| crystal | case | theory | remark | result |
|---|---|---|---|---|
| p(2×1)-O/Mo(110) (0.5 ML, threefold hollow) | C atom (in C6H16NSi; bonded to H, N and 2 C; one of 2 alike) of reacted SiH3(NiPr2) (split into C6H16NSi (on O) and H (on Mo)), coverage 0.89 × 10¹⁴ cm⁻² | r2SCAN ΔSCF on r2SCAN+rVV10 geometries | its lab check passed, but had no case like this; other products may be lower; the hole is probably overscreened in this small cell | binding energy of the C 1s photoemission line (zero at the Fermi level, calibrated using one measured line) 285.86 eV |
| amorphous SiO2 with 4.1 OH per nm² | C atom (in a molecule with no bond to the surface; bonded to H and 2 C; one of 5 alike) of intact adsorbed SiPh(OMe)3, coverage 0.69 per nm² | r2SCAN ΔSCF on r2SCAN+rVV10 geometries | its lab check passed, but had no case like this; one small patch, and a learned potential made the glass; the surface is metastable, as it has a lower form | EB(C 1s) (adsorbate-free surface E_vac = 0, calibrated to one experimental line) 289.63 eV |
| bare Ru(0001) | C atom (in C9H9O3Ru; bonded to 2 H and C, and to Ru of the surface) of the adsorbed product of the step Ru(dmbd)(CO)3 → C9H9O3Ru* + H* (Ru(dmbd)(CO)3 dissociates at a C-H bond of one of the diene's methyls; dmbd = 2,3-dimethylbutadiene), coverage 0.99 per nm² | PBEsol ΔSCF on r2SCAN+rVV10 geometries | its lab check passed, but had no case like this; the product may have lower forms | binding energy of the C 1s photoemission line (zero at the Fermi level, calibrated using one measured line) 283.63 eV |
| hydroxylated monoclinic HfO2(-111), with 2.3 terminal OH and 2.3 bridging OH per nm² | C atom (in C9H17HfN2O3; bonded to H, 2 C and Hf; C-C 1.42 to 1.52 Å, C-Hf 2.43 Å; one of 2 alike) of the adsorbed product of the step O-Hf(C5H5)(NMe2)2* + O3 → O-Hf(NMe2)2(C5H5O3)* (earlier: HfCp(NMe2)3 binds at O-H and loses NMe2 as HNMe2), coverage 0.76 per nm² | r2SCAN ΔSCF on r2SCAN+rVV10 geometries | its lab check passed, but had no case like this; the product may have lower forms | EB(C 1s) (adsorbate-free surface E_vac = 0, calibrated to one experimental line) 288.76 eV |
| H–Si(100)(2×1) with one Si–H bond per dimer atom | C atom (in C2H6Al; bonded to 3 H and Al; one of 2 alike) of the adsorbed product of the step Si-H* + AlMe3 → Si-AlMe2* + CH4, coverage 0.85 × 10¹⁴ cm⁻² | r2SCAN ΔSCF on r2SCAN+rVV10 geometries | its lab check passed, but had no case like this; the product may have lower forms | EB(C 1s) (adsorbate-free surface E_vac = 0, calibrated to one experimental line) 288.52 eV |
| bare α-Al2O3(0001) | C atom (bonded to H, 2 C and Mg; C-C 1.41 to 1.42 Å, C-Mg 2.46 Å; one of 2 alike) of intact adsorbed MgCp2, coverage 0.73 per nm² | r2SCAN ΔSCF on r2SCAN+rVV10 geometries | its lab check passed, but had no case like this; partly dissociated, with a bond stretched by over 18% | EB(C 1s) (adsorbate-free surface E_vac = 0, calibrated to one experimental line) 289.31 eV |